Calculated properties

| Compound | Symmetry | Case | Theory | Remark | Result |
|---|---|---|---|---|---|
| hexagonal Ga2CaBaSi2 | P6_3/mmc | neutral gallium vacancy (VGa), 36-atom cell | HSE06 | - | DOS within ~0.4 eV of EF 0.311 states/eV per atom |
| Cd3HgS2Se2 | R3m | (11-20) surface, 8.4 Å film | HSE12 | - | calculated lowest direct bandgap 2.398 eV |
| orthorhombic In3Sc3Y2N8 | Cmm2 | phosphorus-for-nitrogen substitution (PN) (next to 1 In, 3 Sc and 2 Y), 1 in 16 | LDA | - | calculated maximum bandgap in the neighbourhood of the Fermi energy 0.855 eV; calculated energy gap between occupied and unoccupied states 0.855 eV |
| RuPdGaAl | Pmmm | neutral Ru-on-Al antisite, 32-atom cell | r²SCAN | - | DOS within ~0.4 eV of EF 0.403 states/eV per atom |
| tetragonal Zn4Cu2Mg | I4/mmm | (1 0 0) slab, 9.5 Å film | PBEsol | doubtful | DOS within ~0.2 eV of EF 0.252 states/eV per atom |
| hexagonal Nb3Ta4N7 | P-6m2 | - | MACE-MPA-0 (machine-learned potential) | - | formation energy from the elements -1.09 eV/atom |
| tetragonal Au4VSc | P4/mmm | (1 0 1) slab, 12.8 Å film | HSE06 | - | magnetization M 0.47 Bohr magnetons per atom |
| orthorhombic In3Ca2 | Fdd2 | zinc-for-indium substitution (ZnIn) (site 1 of 2), 1 in 18 | PBEsol | - | substitutional energy 0.54 eV |
| RbLiTe | P4/nmm | - | HSE06 | - | V/N 32.4 A^3/atom |
| monoclinic YHOSe | P2_1/m | (1 0 0) slab, 20.6 Å film | LDA | doubtful: it includes the strain energy of another functional's geometry | surface energy 0.64 J/m² |
| tetragonal AuZr8 | I4/mmm | (1 0 0) slab, 4.8 Å film | r2SCAN+SOC | - | DOS within ~0.2 eV of EF 1.615 states/eV per atom |
| tetragonal Co2RhFe | I-4m2 | (1 0 0) slab, 5.4 Å film | r²SCAN | - | DOS within ~0.2 eV of EF 0.694 states/eV per atom; spin polarization near the Fermi level -58.00 %; largest single-site spin moment (m_max) 3.313 μ_B |
| tetragonal Cd3ZnPd20 | I4/mmm | - | MACE-MPA-0 (machine-learned potential) | - | G_VRH 44.76 GPa; Young's modulus E in the Hill approximation 121.2 GPa; highest phonon frequency at q = 0 for the cell used in the calculation 200.8 cm-1; mixing enthalpy with respect to P4/mmm Pd5Zn and P4/mmm Pd5Cd 9.832 meV/atom; νH 0.354; polycrystalline longitudinal sound velocity 4.236 km/s |
| cubic MnCs2Cl6 | Fm-3m | (1 1 0) slab, 14.3 Å film | WC | doubtful: it includes the strain energy of another functional's geometry | surface energy 0.14 J/m² |
| Ca5Ga3 | Fmmm | Sr substituting for Ca (4-fold site), 1 in 20 | r2SCAN+SOC | doubtful: it includes the strain energy of another functional's geometry | substitutional energy 0.20 eV |
| orthorhombic Ga2ZnSr | Cmcm | (1 1 0) slab, 8.5 Å film | PBEsol | - | workfunction 2.39 eV |
| cubic Fe4VSc | F-43m | neutral carbon interstitial defect (C_i), 24-atom cell, from the pure elements | r2SCAN+rVV10 | doubtful | formation energy 0.70 eV |
| Ti3WIr2 | P4/mmm | - | r2SCAN+rVV10 | - | V/N 15.0 A^3/atom |
| cubic Ga2IrCr | Fm-3m | - | r²SCAN | - | DOS within ~0.4 eV of EF 0.371 states/eV per atom; spin polarization near the Fermi level 56.64 %; largest single-site spin moment (m_max) 3.379 μ_B |
| orthorhombic TaCa2Na3O6 | Fddd | neutral copper interstitial defect (Cu_i), 24-atom cell, from the pure elements | BLYP | doubtful: it includes the strain energy of another functional's geometry | formation energy 5.50 eV |
| CsRbNa2Zn2S4 | C2 | - | PBEsol | - | effective mass of electrons 0.26 mₑ |
| CrAsTe | Pca21 | (100) surface, 6.3 Å film | PBEsol | - | largest single-site spin moment (m_max) 2.936 μ_B |
| MgPdGa | I4mm | (100) surface, 4.9 Å film | rMS-RPBEl | doubtful | DOS within ~0.2 eV of EF 0.474 states/eV per atom |
| tetragonal Zr4Se3S | I4mm | - | SOGGA | - | formation energy from the elements -1.39 eV/atom |